Simulation summary

- AgGe2SbTe4 (No. 166), temperature: 600, bands: hse06: Boltzmann transport with scattering in proportion to the density of states (r2SCAN's bands fitted to HSE06's, with spin-orbit coupling) S (undoped, T = 600 K, τ⁻¹ ∝ DOS) -78 μV K⁻¹
- MgTe (No. 187): Boltzmann transport with scattering in proportion to the density of states (r2SCAN's bands fitted to HSE06's, with spin-orbit coupling) S (undoped, T = 600 K, τ⁻¹ ∝ DOS) -41 μV K⁻¹, Seebeck coefficient at 600 K and an electron concentration of 10²⁰ cm⁻³ with a scattering rate proportional to the density of states -43 μV K⁻¹, thermopower at p = 10²⁰ cm⁻³ and T = 600 K with a scattering rate proportional to the density of states -37 μV K⁻¹
- Tl4SnTe3 (No. 140), temperature: 600, bands: hse06: Boltzmann transport with scattering in proportion to the density of states (r2SCAN's bands fitted to HSE06's, with spin-orbit coupling) S (undoped, T = 600 K, τ⁻¹ ∝ DOS) -111 μV K⁻¹
- CsNaSn2Sb2 (No. 156), temperature: 600, bands: hse06: Boltzmann transport with scattering in proportion to the density of states (r2SCAN's bands fitted to HSE06's, with spin-orbit coupling) S (undoped, T = 600 K, τ⁻¹ ∝ DOS) 243 μV K⁻¹